Computed values

GGA-PBE predicts that the (10-10) face of wurtzite copper(I) chloride (slab thickness = 6.6 Å) (remark: doubtful: the cells may differ in a second way, such as a distortion that only some of them made, so their differences needn't come from the stated change) has an E_surf of 0.03 J/m2.
GGA-PBE predicts that the (001) face of monoclinic PdPtTe2 [#12] (slab thickness = 20.3 Å) has an E_surf of 0.58 J/m2.
spline MEAM (force field) gives the (110) face of face-centered cubic titanium (slab thickness = 4.3 Å) an E_surf of 1.65 J/m2. Measurements on Ti (P63/mmc) find a mean surface energy of 1.7 J/m².
GGA-PBEsol predicts that the (10-10) surface of MnBi [P63/mmc] (7.3 Å film) has an E_surf of 0.83 J/m2.
RPBE gives the (11-20) face of trigonal In3AlP4 [#156] (slab thickness = 4.1 Å) (remark: doubtful: it includes the strain energy of another functional's geometry) an E_surf of 0.42 J/m2.
GGA-PBEsol predicts that the (11-20) surface of CuPt-ordered InGaP2 [R3m] (6.0 Å film) has an E_surf of 0.76 J/m2.
PET-MAD-S 1.6 (machine-learned potential) gives the (10-11) face of rhombohedral Ag4Te3 [#166] (slab thickness = 3.6 Å) an E_surf of 0.26 J/m2.
SevenNet-l3i5 (machine-learned potential) predicts that the (110) face of purple plague (AuAl2) (slab thickness = 4.3 Å) has an E_surf of 1.06 J/m2.
GGA-PBE predicts that the (0001) face of corundum-type gallium oxide (slab thickness = 9.0 Å) has an E_surf of 0.94 J/m2.
GGA-PBEsol predicts that the (0001) surface of alpha-quartz GeO2 [P3221] (7.6 Å film) has an E_surf of 0.86 J/m2.
BKS (force field) gives the (110) face of orthorhombic tridymite (silica) [#20] (slab thickness = 4.4 Å) an E_surf of 1.39 J/m2. In the lab, SiO2 (amorphous) shows a mean surface energy of 0.27 J/m² (surface enthalpy).
GGA-PBEsol predicts that the (001) face of orthorhombic MoFe2B4 [#71] (slab thickness = 12.5 Å) has an E_surf of 2.74 J/m2.
GGA-PBE gives the (10-10) face of hexagonal TaW2N3 [#189] (slab thickness = 17.3 Å) (remark: doubtful: it includes the strain energy of another functional's geometry) an E_surf of 1.96 J/m2.
PET-OMat-S (machine-learned potential) gives the (10-10) face of hexagonal hafnium nitride [#194] (slab thickness = 5.4 Å) an E_surf of 1.46 J/m2.
SevenNet-0 (machine-learned potential) predicts that the (100) face of tetragonal In5N2P2As [#119] (slab thickness = 5.9 Å) has an E_surf of 0.52 J/m2.
PET-OMAD-S (machine-learned potential) predicts that the (100) face of orthorhombic Ga2AlP3 [#44] (slab thickness = 7.7 Å) has an E_surf of 0.92 J/m2.